{"formula": "the gas-phase dissociative electron attachment e⁻ + ZnCl(OiPr) → ZnCl + OiPr⁻", "xc": "B2GP-PLYP-D3(BJ)//ωB97X-D3(BJ)", "remark": "not checked against measurements", "E_th (thermochemical, 0 K) [eV]": 1.87}
{"formula": "amorphous In-Ga-Zn-O (In:Ga:Zn = 3:1:2)", "case": "In atom (bonded to 6 O; 3.89 Å from the defect) at interstitial H (charge -1; as H on metal; nearest metals In at 1.8 Å, In at 2.0 Å, In at 2.8 Å, In at 3.0 Å and In at 3.4 Å)", "xc": "HSE06 on r²SCAN geometries", "remark": "such values missed their lab check, which had only other elements; a learned potential made the glass; usually not the lowest form at this charge; includes a lasting rearrangement of the glass", "¹¹⁵In C_Q [MHz]": 192}
{"formula": "OH-terminated amorphous Ta2O5 (4.7 OH nm⁻²)", "case": "reaction [C5H7O2]* + MoCl5 → Cl* + [C5H7O2]MoCl4* at a full inhibitor layer of acetylacetone (enol) (bound by Hacac + OH* → C5H7O2* + H2O; 3.1 per nm²), cell footprint 1.27 nm²", "xc": "r²SCAN+rVV10", "remark": "an unconfirmed saddle; one patch of a glass that a learned potential made; the slab has a lower form", "net Bader charge of the reacting Ta atom at the TS [e]": 3.01, "net Bader charge of the reacting O atom at the TS [e]": -1.24, "net Bader charge of the reacting Mo atom at the TS [e]": 2.04, "net Bader charge of the reacting Cl atom at the TS [e]": -0.49}
{"formula": "W(C6H6)(CO)2⁻ formation from gaseous W(C6H6)(CO)3 by electron-induced dipolar dissociation with loss of CO⁺", "xc": "ωB97M-V//ωB97X-D3(BJ)", "remark": "not checked against measurements", "E_th (thermochemical, 0 K) [eV]": 15.34}
{"formula": "SiC", "sg": "P63mc", "case": "single Shockley stacking fault (1,3) on (0001), 4H polytype, Zhdanov numbers counted towards the Si face, repeated every 50 Å", "xc": "TASK on r²SCAN geometries", "remark": "not checked against measurements", "calculated decrease in band gap [eV]": 0.186, "ΔE_VBM (E_VBM minus that of the perfect crystal) [eV]": 0.016, "conduction-band-edge shift with respect to the defect-free crystal, ΔE_CBM [eV]": -0.170}
{"formula": "Al2O3", "case": "recoiling O atom, corundum structure, bonded to 4 Al, 190-atom cell at 0 K, kicked about 3° off [11-20], 24° from pointing at a bonded neighbour, on a line that passes 0.2 Å from the O atom 4.8 Å ahead, one trajectory after a recoil of 42.8 eV", "xc": "r²SCAN molecular dynamics", "distance between the recoiling atom and its original site 28.74 fs into the recoil [angstrom]": 3.06, "distance between the recoiling atom and its original site 42.77 fs into the recoil [angstrom]": 3.51, "distance between the recoiling atom and its original site 61.84 fs into the recoil [angstrom]": 3.59, "distance between the recoiling atom and its original site 94.38 fs into the recoil [angstrom]": 3.97, "distance between the recoiling atom and its original site 138.94 fs into the recoil [angstrom]": 3.98, "distance between the recoiling atom and its original site 210.92 fs into the recoil [angstrom]": 4.22}
{"formula": "H interstitial in amorphous In-Ga-Zn-O (In:Ga:Zn = 5:1:6)", "case": "162-atom cell, configuration 1", "xc": "HSE06 (relaxed in HSE06) + transition-state theory with r²SCAN prefactors", "remark": "a learned potential made the glass; the activation energy is too high, to judge by measurements", "effective activation energy of defect diffusion, charge state +1, 100 to 400 °C [eV]": 1.09, "log D_0 (base 10, D_0 in cm²/s) from the Arrhenius relation D = D_0 exp(-E_a/kT), q = +1, 100 to 400 °C": -1.2}
{"formula": "OH-terminated amorphous TiO2 (4.1 OH nm⁻²)", "case": "reaction O-H* + Ru(tmm)(CO)3 → O-Ru(CO)3(tmm·H)* (Ru(tmm)(CO)3 = tricarbonyl(trimethylenemethane)ruthenium) at a full inhibitor layer of butylphosphonic acid (bound by BuPO3H2 + OH* → PC4H10O3* + H2O; 3.4 per nm²), 1.46 nm² supercell, gas pressure 10 Pa", "xc": "transition-state theory on ωB97M-V//r²SCAN+rVV10", "remark": "not checked against measurements; from a constrained structure, not a true saddle; one patch of a glass that a learned potential made; the final products' energy is unknown; with estimated vibrations", "log10(net TOF / s⁻¹) at 150 °C, without competing reactions": -66.1, "log10(net TOF / s⁻¹) at 250 °C, without competing reactions": -53.6, "log10(net TOF / s⁻¹) at 350 °C, without competing reactions": -45.2}
{"formula": "bare a-HfO2", "case": "ligand transfer O* + SF4 → O-SF3* + F*, which hands F to a top Hf atom (originally bonded to 5 O), simulation cell with a 1.19 nm² cross-section parallel to the surface", "xc": "r²SCAN+rVV10", "remark": "not checked against measurements; a lower path may exist; no saddle was found; one patch of a glass that a learned potential made", "activation barrier relative to the initial state [eV]": 0.00}
{"formula": "an isolated pair of neutral F and Lu atoms", "case": "lowest electronic state found, spin-unrestricted", "xc": "scalar-relativistic ωB97M-V", "remark": "unlike r2SCAN's", "excess of α over β electrons at an interatomic distance of 0.45 Å": 2, "excess of α over β electrons at an interatomic distance of 0.5 Å": 2, "excess of α over β electrons at an interatomic distance of 0.6 Å": 2, "excess of α over β electrons at an interatomic distance of 0.7 Å": 2}
{"formula": "the gas-phase dissociation BiCl3⁺ → BiCl2⁺ + Cl", "xc": "ωB97M-V//ωB97X-D3(BJ)", "remark": "not checked against measurements", "dissociation energy D_0 [eV]": 0.92}
{"formula": "CuAu-ordered GaAlAs2", "sg": "P-4m2", "case": "Pt on Ga's site, an ordered alloy", "xc": "r²SCAN with HSE06 band edges", "remark": "such peaks were too low in GaN", "peak emission energy E_em for electron capture at charge 0 (if radiative) [eV]": 0.84}